Q: What does r2SCAN+rVV10 give for one Si guest atom on free-standing monolayer h-BN with a double vacancy (two neighbouring atoms removed) (at its most stable site) (remark: bonds of the sheet break open)?
A: The net spin moment is 0.00 Bohr magnetons.

Q: What does r2SCAN+rVV10//rev-vdW-DF2 give for CH$_3$CH(CH$_3$)OH* dissociation to CH$_3$C(CH$_3$)OH* + H* on (CH$_3$)$_3$CN/Mo(110) with 2.9 (CH$_3$)$_3$CN species/nm² (surface cell area 1.75 nm²) (remark: the same calculation in rev-vdW-DF2 missed its lab check on clean surfaces' barriers; the clean surface's cell may differ in width)?
A: The ΔE$_{TS}$ relative to the clean surface (gas-phase reference for both) is 0.99 eV.

Q: What does r2SCAN on HSE06 geometries give for Re$_{Ga}$ in gallium mononitride (GaN) (charge +1, spin 1/2, about Cs symmetry, nucleus: Ga with 4 N at 1.94 to 1.97 Å, 3.34 Å from the atom with the most spin) (remark: the isotropic part lacks core polarization; in a test radical the isotropic part was over 25% off the all-electron value)?
A: The A$_{iso}$(⁶⁹Ga) is -19.7 MHz and the Ga-69 dipolar hyperfine constant A$_{dip}$ (A∥ = A$_{iso}$ + 2A_dip) is -0.52 MHz.

Task: estimate the RPBE//rev-vdW-DF2 result for SiH$_3$Cl(ad) → SiH$_3$(ad) + Cl(ad) on Ni/Si-terminated NiSi(111) precovered with PF$_3$ at 2.6 × 10¹⁴ cm⁻² (surface cell area 1.16 nm²) (remark: the clean surface was searched harder than the layer).
Answer: ΔE$_{TS}$ relative to the clean surface (gas-phase reference for both) 0.44 eV